crystal, space group, system, functional, remark, result
VInO2, R-3m, -, r2SCAN+D3(BJ), "doubtful: the cells may be in different spin or electronic states, so their differences needn't come from the stated change", density of states N(E) averaged over approximately EF ± 0.2 eV 0.518 states/eV per atom; average Fermi velocity 1.857 10⁵ m/s
In2Al3As3P2, Imm2, at 6 GPa, r2SCAN meta-GGA, -, lowest zone-center optical phonon frequency (negative if imaginary) 50.08 1/cm; mean clamped-ion dielectric constant 8.564; direction-averaged n(0) 2.926
LaAgZn2, F-43m, -, LDA+SOC, -, density of states N(E) averaged over approximately EF ± 0.2 eV 0.452 states/eV per atom; average Fermi velocity 4.745 10⁵ m/s
K2CdBrCl3, Cm, -, GGA-PBEsol, -, transverse elastic wave velocity in the polycrystal 1.709 km s⁻¹; elastic Debye temperature θD 185.9 K
Cr2InB2, Cmmm, +1.5% uniaxial strain along [010], GGA-PBEsol, -, V/N 10.6 Å³ per atom
Ta8Ge3C, P422, -, HSE06 hybrid DFT, -, C33 308.9 GPa; C44 113.0 GPa; νH 0.296; longitudinal wave speed cL in a polycrystal 5.036 km s⁻¹; transverse elastic wave velocity in the polycrystal 2.710 km s⁻¹; elastic Debye temperature θD 359.2 K
La4Si3GeO14, Pm, -, HSE06 hybrid DFT, -, calculated smallest direct gap 6.303 eV
Au2AgIn2Sn, P-4m2, -, HSE12s, -, V/N 23.4 Å³ per atom
HfV4Se10, P-3m1, -, r2SCAN+rVV10, -, net magnetic moment μ 0.29 Bohr magnetons per atom
TaTi5Rh2, P-4m2, -, MACE-MPA-0 (machine-learned potential), -, lowest zone-center optical phonon frequency (negative if imaginary) 86.98 1/cm
AgIO4, I41/a, -, GGA-PBEsol, without LO-TO splitting, highest phonon wavenumber at q = 0 (without LO–TO splitting) 722 1/cm
CsYIn2I4Br2, P1, -, GGA-PBEsol, -, avg. NN distance (I) 3.020 Å